Simulation summary

[r²SCAN] Ba2NF [R-3m], temperature: 300, carriers: electrons, doping: 19: AMSET peak σS² along the most favourable axis divided by σS² along the least favourable axis at equal n-type doping and 300 K = 1.0, peak dimensionless figure of merit for electron carriers at room temperature with an assumed phonon thermal conductivity κph = 0.34, CBM deformation potential E_def = 2.8 eV, optical dielectric constant (AMSET input) = 4.8, effective energy of the polar optical phonons = 41 meV
[r²SCAN] strontium calcium germanide SrCaGe [Pnma], temperature: 300, carriers: electrons, doping: 19: AMSET peak σS² along the most favourable axis divided by σS² along the least favourable axis at equal n-type doping and 300 K = 4.5, peak dimensionless figure of merit for electron carriers at room temperature with an assumed phonon thermal conductivity κph = 0.25, CBM deformation potential E_def = 2.8 eV, optical dielectric constant (AMSET input) = 12.4, static dielectric constant εs (AMSET input) = 24.3, effective energy of the polar optical phonons = 20 meV
[r²SCAN] Na3AlAs2 [Ibam], temperature: 300, carriers: electrons, doping: 19: AMSET peak σS² along the most favourable axis divided by σS² along the least favourable axis at equal n-type doping and 300 K = 1.9, peak dimensionless figure of merit for electron carriers at room temperature with an assumed phonon thermal conductivity κph = 0.23, CBM deformation potential E_def = 2.9 eV, optical dielectric constant (AMSET input) = 6.4
[r²SCAN] sodium indium chloride NaInCl4 [P2/c], temperature: 300, carriers: electrons, doping: 19: AMSET peak σS² along the most favourable axis divided by σS² along the least favourable axis at equal n-type doping and 300 K = 1.5, peak dimensionless figure of merit for electron carriers at room temperature with an assumed phonon thermal conductivity κph = 0.07, CBM deformation potential E_def = 2.5 eV, optical dielectric constant (AMSET input) = 3.0